First-principles data

When a surface Zn atom (bonded to 3 O, and to Cl of the adsorbate; 1.8 Å below the adsorbate-free surface's top heavy atom) beside intact adsorbed SiH2Cl2 on InGaZnO4 (amorphous, bare surface) (θ = 0.86 nm⁻²) is calculated with r2SCAN ΔSCF on r2SCAN+rVV10 geometries (remark: its lab check passed, but had no case like this; one small patch, and a learned potential made the glass; at best metastable, as a reacted form is lower), the core-level Zn 2p3/2 binding-energy shift (relative to the substrate's own line) is 0.70 eV, the initial-state part of the Zn 2p3/2 shift (relative to the substrate's own line) is 0.67 eV and the final-state (screening) part of the Zn 2p3/2 shift (relative to the substrate's own line) is 0.03 eV.